At the GGA-PBEsol level, HoSeH in #187 (remark: not the ground state) shows a formation energy of -1.41 eV/atom.

At the TM level, NiAuIn4 in #123 shows a formation energy of -0.16 eV/atom.

At the DFT-LDA level, CuSiAsS in R3m shows a formation energy of -0.34 eV/atom.

According to GGA-PBEsol, SbGa2NAs2 in #44 has a formation energy of 0.09 eV/atom.

At the HSE06+D3(BJ) level, TaNTe in #129 (remark: doubtful: it includes the strain energy of another functional's geometry) shows a formation energy of -0.65 eV/atom.

At the SevenNet-0+D3(BJ) (machine-learned potential) level, Ga3PAs2 in #119 shows a formation energy of -0.34 eV/atom.

At the PET-OMat-S (machine-learned potential) level, AgZn2AlSe4 in #6 shows a formation energy of -0.62 eV/atom.

According to DFT-LDA, Cu7Sn3 in #12 (remark: doubtful: it includes the strain energy of another functional's geometry) has a formation energy of 0.13 eV/atom.

According to HSE, WNi2Zn3 in #123 (remark: doubtful: it includes the strain energy of another functional's geometry) has a formation energy of -0.02 eV/atom.

At the GGA-PBEsol level, Co4CuPt3 in #8 shows a formation energy of 0.01 eV/atom.

At the r²SCAN level, Ta4TiC5 in #166 shows a formation energy of -0.83 eV/atom.

At the AM05 level, Sr2MnGe2OS6 in #113 (spins ferromagnetic) (remark: doubtful: it includes the strain energy of another functional's geometry) shows a formation energy of -1.20 eV/atom.

At the r²SCAN level, Ga2GeSe5 in #63 shows a formation energy of -0.31 eV/atom.

According to r²SCAN, CsNiF3 in Pm-3m has a formation energy of -2.55 eV/atom.

According to r²SCAN, Pb2SnZnSe4 in #123 has a formation energy of -0.49 eV/atom.

At the SevenNet-0+D3(BJ) (machine-learned potential) level, ZnGa2AsPO7 in #146 shows a formation energy of -1.55 eV/atom.

According to GGA-PBEsol, Sn5STe4 in Imm2 has a formation energy of -0.30 eV/atom.

According to WC, Ba2HfZrF12 in #21 (remark: doubtful: it includes the strain energy of another functional's geometry) has a formation energy of -3.90 eV/atom.

According to GGA-PBEsol, Sr4Au4AsPBi2 in #156 has a formation energy of -0.77 eV/atom.

At the HSE level, LiMgPt3Si in R3m shows a formation energy of -0.90 eV/atom.

According to r2SCAN+D4, antimony selenide iodide in #186 has a formation energy of -0.43 eV/atom. Experiment gives SbSeI (Pnma) a formation enthalpy of -22.3 kcal/mol (vapour pressure measurement).

According to r2SCAN+D3(BJ)-ATM, Rb3AsS4 in I-43m has a formation energy of -1.08 eV/atom.

At the SevenNet-l3i5 (machine-learned potential) level, MnFeCoPd in #119 (remark: not the ground state) shows a formation energy of 0.01 eV/atom.

At the AM05 level, Ba5Ga5Sn in #187 (remark: doubtful: it includes the strain energy of another functional's geometry) shows a formation energy of -0.59 eV/atom.